DFT results

Crystal; Space group; Case; Method; Remark; Result
Nb2Rh2B3; Pc; -; DFT-r2SCAN; -; "density 8.86 g/cm³; energy above competing phases 25 meV/atom; cohesive energy 6.71 eV/atom; states at Fermi level 0.32 per eV per atom"
AuTaWTe5; C2/m; -; r2SCAN+rVV10; -; volume 28 Å³/atom
Na2CoAlO4; Imma; -; DFT-r2SCAN; -; magnetic moment 0.0 μB/atom
Fe3Ti2SiO10; P1; -; r2SCAN+U; -; lead of the best altermagnetic order over the best other -6.9 meV per magnetic atom
ZnGaAlAs2Se; P3m1; (11-22) surface; DFT-r2SCAN; -; surface energy 0.8 J/m2
Cu6Sn; P-3; -; DFT-r2SCAN; -; magnetic moment 0.0 μB/atom
strontium fluorosilicate; R-3m; -; PBE0; -; formation energy -3.7 eV/atom
BeCrN2; R3m; (0001) surface, no spin; DFT-r2SCAN; may be polar; surface energy 2.6 J/m2